First-principles data

When LuSc2ZnN (P4/mmm, No. 123) is calculated with MACE-MPA-0 (machine-learned potential), the C44 is 70.55 GPa, the Poisson's ratio (Voigt–Reuss–Hill average) is 0.235, the longitudinal wave speed c_L in a polycrystal is 5.397 km s⁻¹, the polycrystalline transverse sound velocity is 3.175 km s⁻¹ and the θ_D^el is 400.6 K.
We ran PET-OMAD-S (machine-learned potential) on Pt3AgIn2 (P4/mmm, No. 123) and found that its C44 is 61.70 GPa, its Poisson's ratio (Voigt–Reuss–Hill average) is 0.383, its longitudinal wave speed c_L in a polycrystal is 3.765 km s⁻¹, its polycrystalline transverse sound velocity is 1.641 km s⁻¹ and its θ_D^el is 215.6 K.
When Sr4Mg5La (P4/mmm) is calculated with MACE-MPA-0 (machine-learned potential), the C44 is 21.71 GPa, the Poisson's ratio (Voigt–Reuss–Hill average) is 0.232, the longitudinal wave speed c_L in a polycrystal is 3.789 km s⁻¹, the polycrystalline transverse sound velocity is 2.239 km s⁻¹ and the θ_D^el is 225.2 K.
When Rb2CdGeTe4 (I-42m, No. 121) is calculated with PET-OMAD-S (machine-learned potential), the C44 is 7.07 GPa, the Poisson's ratio (Voigt–Reuss–Hill average) is 0.276, the longitudinal wave speed c_L in a polycrystal is 2.392 km s⁻¹, the polycrystalline transverse sound velocity is 1.329 km s⁻¹ and the θ_D^el is 135.8 K.
When Mo2CrTaN4 (P-3m1, No. 164) is calculated with MACE-MPA-0 (machine-learned potential), the C44 is 150.0 GPa, the Poisson's ratio (Voigt–Reuss–Hill average) is 0.317, the longitudinal wave speed c_L in a polycrystal is 7.818 km s⁻¹, the polycrystalline transverse sound velocity is 4.048 km s⁻¹ and the θ_D^el is 628.3 K.
When Hf3ScAs2 (P-4m2, No. 115) is calculated with PET-OMat-S (machine-learned potential), the C44 is 45.98 GPa, the Poisson's ratio (Voigt–Reuss–Hill average) is 0.319, the longitudinal wave speed c_L in a polycrystal is 4.172 km s⁻¹, the polycrystalline transverse sound velocity is 2.149 km s⁻¹ and the θ_D^el is 267.7 K.
When Cd3Be5S4Se4 (P3m1, No. 156) is calculated with MACE-MPA-0 (machine-learned potential), the C44 is 8.30 GPa, the Poisson's ratio (Voigt–Reuss–Hill average) is 0.374, the longitudinal wave speed c_L in a polycrystal is 4.540 km s⁻¹, the polycrystalline transverse sound velocity is 2.034 km s⁻¹ and the θ_D^el is 251.7 K.
When Mo4Ag (I4/m, No. 87) is calculated with PET-OMat-S (machine-learned potential), the C44 is 71.76 GPa, the Poisson's ratio (Voigt–Reuss–Hill average) is 0.353, the longitudinal wave speed c_L in a polycrystal is 5.331 km s⁻¹, the polycrystalline transverse sound velocity is 2.540 km s⁻¹ and the θ_D^el is 336.3 K.
We ran MACE-MPA-0 (machine-learned potential) on Co7Ga (I4/mmm, No. 139) and found that its C44 is 118.5 GPa, its Poisson's ratio (Voigt–Reuss–Hill average) is 0.304, its longitudinal wave speed c_L in a polycrystal is 5.722 km s⁻¹, its polycrystalline transverse sound velocity is 3.038 km s⁻¹ and its θ_D^el is 450.9 K.
We ran MACE-MPA-0 (machine-learned potential) on Nb3MnO6 (P6_322, No. 182) and found that its C44 is 12.60 GPa and its Poisson's ratio (Voigt–Reuss–Hill average) is 0.319.
When Mg3Pt2In2 (R-3m, No. 166) is calculated with MACE-MPA-0 (machine-learned potential), the C44 is 16.09 GPa, the Poisson's ratio (Voigt–Reuss–Hill average) is 0.418, the longitudinal wave speed c_L in a polycrystal is 3.314 km s⁻¹, the polycrystalline transverse sound velocity is 1.243 km s⁻¹ and the θ_D^el is 155.7 K.
When InBi2Se4 (R-3m) is calculated with GFN1-xTB (tight binding), the C44 is 17.12 GPa and the Poisson's ratio (Voigt–Reuss–Hill average) is 0.366.
We ran PET-OMAD-S (machine-learned potential) on Ti6Sc2N (P-3m1, No. 164) and found that its C44 is 45.57 GPa, its Poisson's ratio (Voigt–Reuss–Hill average) is 0.318, its longitudinal wave speed c_L in a polycrystal is 5.658 km s⁻¹, its polycrystalline transverse sound velocity is 2.921 km s⁻¹ and its θ_D^el is 382.5 K.
We ran DFT-LDA on SnPb2S3 (P-3m1, No. 164) and found that its C44 is 57.12 GPa, its Poisson's ratio (Voigt–Reuss–Hill average) is 0.256, its longitudinal wave speed c_L in a polycrystal is 3.978 km s⁻¹, its polycrystalline transverse sound velocity is 2.278 km s⁻¹ and its θ_D^el is 261.0 K.
When CdOsF6 (R-3, No. 148) is calculated with SevenNet-0 (machine-learned potential), the C44 is 18.76 GPa, the Poisson's ratio (Voigt–Reuss–Hill average) is 0.207, the longitudinal wave speed c_L in a polycrystal is 2.316 km s⁻¹, the polycrystalline transverse sound velocity is 1.408 km s⁻¹ and the θ_D^el is 186.2 K.
When SrTe3 (P-42_1m, No. 113) is calculated with SevenNet-0 (machine-learned potential) (remark: doubtful), the C44 is 9.18 GPa, the Poisson's ratio (Voigt–Reuss–Hill average) is 0.331, the longitudinal wave speed c_L in a polycrystal is 2.749 km s⁻¹, the polycrystalline transverse sound velocity is 1.383 km s⁻¹ and the θ_D^el is 143.1 K.